Simulation summary

compound & space group & case & method & remark & isotropic ²⁷Al hyperfine coupling a [MHz] & axial ²⁷Al hyperfine coupling b (A∥ = a + 2b) [MHz] \\
\hline
wurtzite AlN & P63mc & Ca on Al's site next to Hf on Al's site, charge +1, spin 1/2, about C1 symmetry, nucleus: Al with 4 N at 1.85 to 1.90 Å, 1.9 Å from the atom with the most spin, the lower in isotropic coupling's size of 2 such & PBEsol on HSE06 geometries & the isotropic part lacks core polarization & -18.5 & 0.46 \\